Calculated properties

At the PBE0@PBE level, ZrPtS₂Se₂ (space group No. 6) shows a computed bandgap of 1.65 eV.

At the PBEsol level, a Zn₅S₃SeTe(010) slab (space group No. 44) (5.9 Å thick) shows a surface energy σ of 0.46 J m-2.

Experimentally, InGaZnO4 (R-3m) has a band gap of 3.5 eV (single crystal). According to PBEsol, InGaZnO4 (space group Imma) has a computed bandgap of 1.59 eV.

At the rev-vdW-DF2 level, SeS₂ (space group No. 5) shows a hole effective mass (harmonic mean over directions) of 0.455 m_0.